Formula; Space group; System; Theory; Result
SrBi2Ta2O9 (strontium bismuth tantalate); #139; -; r2SCAN; "electron density of states mass 1.1 m_e; effective density of conduction states at 300 K 2.9e+19 per cm³; distance to the next conduction band 0.00 eV; hole mass 3.9 m_e; hole density of states mass 5.5 m_e; effective density of valence states at 300 K 3.2e+20 per cm³"
NaPH2 (sodium dihydrogen phosphide); #15; -; r2SCAN; "electron density of states mass 0.85 m_e; effective density of conduction states at 300 K 2e+19 per cm³; distance to the next conduction band 0.27 eV; hole mass 1.0 m_e; hole density of states mass 2.1 m_e; effective density of valence states at 300 K 7.4e+19 per cm³"
Y6Bi3TeSe2; C2/m; -; r²SCAN+rVV10; "elastic constant (C11) 118 GPa; elastic constant (C12) 34.0 GPa; elastic constant (C13) 51.8 GPa; elastic constant (C22) 118 GPa; elastic constant (C23) 51.9 GPa; elastic constant (C33) 103 GPa"
NpCr2Si2; #139; Np-237 Mossbauer data; r2SCAN; isomer shift against NpAl2 (Np) 4 mm/s
Ba2YCu2InO7; P4/mmm; -; r2SCAN; magnetic moment 0.0 μB per atom
LaZn2Sb2; #164; -; r²SCAN+rVV10; states at the Fermi level 0.33 per eV per atom
Ag2PSe4; Cmcm; -; r2SCAN; "unscreened plasma energy of free electrons 2.63 eV; least unscreened plasma energy over polarisations 1.19 eV; lowest plasmon 1.56 eV; width of clear window above plasmon 0.00 eV; sunlight absorbed by an opaque piece 69 %; daylight through a 10 nm film 72 %"
KDyMnSe3; #63; -; r²SCAN+rVV10; volume 27 Å³ per atom
CoPdAu; #129; -; r2SCAN; "sizes of spin moments (with spin-orbit coupling, Co) 2.15 μB; net spin moment (with spin-orbit coupling) 2.15 μB per formula unit"
LaScPd2Ge2; P-3m1; -; r2SCAN; "unscreened plasma energy of free electrons 4.08 eV; least unscreened plasma energy over polarisations 3.87 eV; lowest plasmon 13.71 eV; sunlight absorbed by an opaque piece 52 %; daylight through a 10 nm film 35 %; width of hyperbolic range 0.00 eV"
Y6InS4; Cmcm; -; r2SCAN; volume 24 Å³ per atom
CrTa2O5N; #4; -; r²SCAN+U; "hole mass (along b) 1.6 m_e; hole mass (at 9° from [101]) 19 m_e; hole mass (at 27° from [10−1]) 24 m_e"
NiPt(CN)6 (nickel hexacyanoplatinate); #225; -; r2SCAN; "electrons per atom (filled shells, Ni 3d) 8.2; band centre from the valence band top (filled shells, Ni 3d) -1.09 eV; electrons per atom (filled shells, Pt 5d) 8.2; band centre from the valence band top (filled shells, Pt 5d) -5.49 eV; electrons per atom (filled shells, C 2p) 2.5; band centre from the valence band top (filled shells, C 2p) -3.57 eV"
CsHg2TiI8; #2; -; r²SCAN+U+rVV10; volume 42 Å³ per atom
Sc3CrB7; #63; -; r2SCAN; formation energy -0.8 eV per atom
Hf4C2TeS; P-6m2; -; r2SCAN; "field gradient Vzz (C) 0.23 ×10²¹ V/m²; field gradient's asymmetry (C) 0.00; field gradient Vzz (Te) 16.2 ×10²¹ V/m²; field gradient's asymmetry (Te) 0.00; field gradient Vzz (S) 2.08 ×10²¹ V/m²; field gradient's asymmetry (S) 0.00"
MgRhIrO6; #163; -; r2SCAN; "electrons per atom (filled shells, Rh 4d) 6.9; band centre from the Fermi level (filled shells, Rh 4d) -3.39 eV; electrons per atom (filled shells, Ir 5d) 6.2; band centre from the Fermi level (filled shells, Ir 5d) -4.80 eV; electrons per atom (filled shells, O 2p) 4.9; band centre from the Fermi level (filled shells, O 2p) -3.92 eV"
Hf2ZrAu4Sn4; #121; Sn-119 Mossbauer data; r2SCAN; mean isomer shift against CaSnO3 or SnO2 1.67 mm/s
NiAl2Se4; #166; -; r²SCAN+rVV10; "energy above hull 9 meV/atom; cohesive energy 4.12 eV/atom; density 4.52 g/cm³"
FePt3O8; #186; -; r2SCAN; "bulk over shear modulus 2.01; longitudinal sound speed 4.81 km/s; transverse sound speed 2.63 km/s; mean sound speed 2.93 km/s; Debye temperature 385 K; minimum lattice thermal conductivity 1.1 W/(m K)"
Mg5Zr7; Cm; -; r2SCAN; "electrons per atom (filled shells, Zr 4d) 3.3; band centre from the Fermi level (filled shells, Zr 4d) -1.33 eV"
niobium tin carbide MAX phase; -; -; r2SCAN; "elastic constant (C11) 262 GPa; elastic constant (C12) 104 GPa; elastic constant (C13) 136 GPa; elastic constant (C33) 267 GPa; elastic constant (C44) 105 GPa"
theta-Ni2Si; P63/mmc; -; r2SCAN; "interband ε2 (0.5 eV) 28; interband ε2 (0.75 eV) 17; interband ε2 (1 eV) 15; interband ε2 (1.25 eV) 20; interband ε2 (1.5 eV) 18; interband ε2 (2 eV) 14"
RuIrP; #216; -; r2SCAN; bulk modulus 283 GPa